First-principles data

| compound | space group | case | functional | remark | result |
|---|---|---|---|---|---|
| Cs5F4Cl | C2/m, No. 12 | - | HISS | doubtful | harmonic average of the effective mass of holes over crystal directions 6.256 m0 |
| SrAuAs | P-6m2, No. 187 | neutral point defect Va_Au (site 2 of 2), 36-atom cell, from the pure elements | SOGGA | doubtful: it includes the strain energy of another functional's geometry | ΔEf 0.79 eV |
| (11-20) AlSnS2 surface | R-3m, No. 166 | 6.9 Å film | BLYP | doubtful: it includes the strain energy of another functional's geometry | specific surface energy -0.07 J/m^2 |
| (1 1 0) Mg4ZnSn3 surface | P4/mmm, No. 123 | 11.3 Å film | r2SCAN meta-GGA | - | average nearest-neighbour interatomic distance 3.014 Å; z_max − z_min of the slab's atomic positions 9.633 Å; minimum interatomic distance 2.799 Å |
| TiMo2S3Se3 | Cm, No. 8 | point defect P_S (next to 1 Mo and 2 Ti), 1 in 9 | r2SCAN+D3(BJ)-ATM | - | substitution energy 1.91 eV |
| Hf3ZrNi4Ge4 | Pm, No. 6 | - | r2SCAN meta-GGA | - | formation energy -0.79 eV/atom |
| (0 1 0) Cu2GeS3 surface | Fdd2, No. 43 | 5.6 Å film | r2SCAN meta-GGA | - | specific surface energy 0.45 J/m^2 |
| IrRhZnAl | F-43m, No. 216 | point defect Pt_Rh, 1 in 8 | DFT-LDA | - | electronic DOS in a window of about ±0.4 eV centered on the Fermi energy 0.275 states/eV per atom |